{"formula": "isolated W adatom on a pseudomorphic Mo monolayer on Ta(110)", "xc": "r2SCAN+rVV10", "remark": "the added element's arrangement is assumed", "shortest adatom–Mo bond length at the saddle point of the hop with the lowest activation energy [Å]": 2.33, "vertical distance above the clean surface's outermost atom at the saddle of the minimum-barrier hop [Å]": 1.76, "Bader charge in the transition state (TS) of the easiest hop [e]": -0.22, "size of the adatom's Hirshfeld spin moment at the activated state of the easiest hop [μB]": 0.00}
{"formula": "a single Bi adatom on Mo(211)", "xc": "r2SCAN+rVV10", "remark": "the slab's magnetism may be an artefact", "shortest adatom–Mo bond length at the saddle point of the hop with the lowest activation energy [Å]": 2.86, "vertical distance above the clean surface's outermost atom at the saddle of the minimum-barrier hop [Å]": 1.71, "Bader charge in the transition state (TS) of the easiest hop [e]": -0.34, "size of the adatom's Hirshfeld spin moment at the activated state of the easiest hop [μB]": 0.01}